r²SCAN gives Ni$_3$Sb$_2$Se$_2$ [P$\bar{3}$m1] a current spin polarization P (majority minus minority) of 0.0 %.